Computed values

formula, space group, case, method, remark, result
Ag2 Cd1 Si1 Te4 (100) surface, #121, 15.7 Å slab, HSE, -, calculated lowest direct bandgap 1.489 eV
Au4 Ru1 Sc5, #123, "Lu atom occupying a Sc lattice site (site 1 of 3), doped with 10% lutetium", GGA-PBEsol, -, DOS near EF (about ±0.4 eV) 0.709 states/eV per atom
Al2 Ga1 In1 P4 (100) surface, #121, 11.1 Å slab, HSE12, -, VBM depth below vacuum 5.94 eV
Zr4NiPtGe2Si2, Cm, -, HSE, -, calculated energy gap 0.00 eV
Ag1 Al1 In4 Se8, #111, "neutral O at an interstitial site, 28-atom simulation cell", MGGAC, -, calculated maximum gap around the Fermi energy 1.301 eV; calculated energy gap between occupied and unoccupied states 1.301 eV
As1 Gd1 O1 Zn1, #129, -, HSEsol, -, calculated energy gap 1.69 eV
Au3 V1, #221, -, r²SCAN, doubtful, DOS near EF (about ±0.4 eV) 0.854 states/eV per atom
Ag4 Ca5 Zn1 (101) surface, #123, 7.2 Å slab, GGA-PBEsol, -, specific surface energy 0.82 J/m2
Pt4Cu2Al9, P3m1, "neutral Pt vacancy (site 3 of 4), 45-atom cell, from the pure elements", r²SCAN+D3(BJ)-ATM+SOC, doubtful: it includes the strain energy of another functional's geometry, E_form 3.43 eV
Ba1 Ir1, #166, -, GGA-PBEsol, -, average volume per atom 35.5 Å^3/atom
Pd7 Ti1, #12, -, r²SCAN, -, lattice parameter along the a axis 5.518 angstrom; b lattice parameter 5.517 angstrom; lattice parameter c 8.280 angstrom
Co1 In2, #70, -, r²SCAN, -, DOS near EF (about ±0.4 eV) 0.860 states/eV per atom
O4 Sc1 Ta1, #65, -, GGA-PBEsol, -, directionally averaged hole effective mass (harmonic mean) 2.112 m0
Ba1 P1 Pd1, #187, "neutral native Ba interstitial, 24-atom simulation cell", r²SCAN+SOC, doubtful, DOS near EF (about ±0.4 eV) 0.268 states/eV per atom
B1 Co6 Ge1 Si1, #174, -, SevenNet-0 (machine-learned potential), doubtful: it relaxed to a cell whose proportions differ from the given one's by over 8%, average volume per atom 10.5 Å^3/atom
Fr1 Rb1 Sb3, #69, "neutral Rb on the Fr site, 30-atom simulation cell", SCAN+rVV10, -, calculated maximum gap around the Fermi energy 0.307 eV; calculated energy gap between occupied and unoccupied states 0.307 eV